formula & system & functional & remark & result \\
\hline
unsupported 8-cation-layer ZrO2 (110) slab cleaved from the monoclinic P21/c phase & +1.5% in-plane biaxial strain, unpassivated & one-shot HSE06 on r2SCAN+rVV10 orbitals and geometries & this method missed its lab check; the k-mesh can miss a band edge & ionisation energy I from bulk Ev (mean of top and bottom faces) 6.79 eV \\
slab model of the tetragonal Hf0.5Zr0.5O2 (101) surface (P42/nmc, free-standing, 5 cation layers) & cations ordered in alternating Hf and Zr planes, 1 HCl added to each face of the 45 Å² surface cell, Miller indices for a 3.6 × 3.6 × 5.2 Å cell & r2SCAN+rVV10 & the same calculation in HSE06 missed its lab check; sensitive to the arrangement of H; the k-mesh can miss a band edge & ionisation energy I from bulk Ev (mean of top and bottom faces) 8.14 eV \\
slab model of the tetragonal HfO2 (001) surface (P42/nmc, free-standing, 6 cation layers) & indexed to lattice parameters 3.6, 3.6 and 5.2 Å, peroxo groups on both faces, from 2 added O per 25 Å² cell on each & r2SCAN+rVV10 & not checked against measurements; it may have no barrier to the lower form; only metastable; the k-mesh can miss a band edge & ionization potential (IP) at the face with the higher vacuum level 7.78 eV; lower of the two faces' vacuum levels minus the valence band edge energy 6.24 eV; higher-vacuum-level-side electron affinity 5.12 eV; E_vac − E_CBM on the side where the vacuum level is lower 3.58 eV; calculated electronic band gap (counting any surface states) 2.66 eV \\
unsupported (110) slab of rutile GeO2 (space group P42/mnm) containing 4 cation layers & +2% in-plane biaxial strain, unpassivated & one-shot HSE06 on r2SCAN+rVV10 orbitals and geometries & this method missed its lab check; the k-mesh can miss a band edge & ionisation energy I from bulk Ev (mean of top and bottom faces) 9.24 eV \\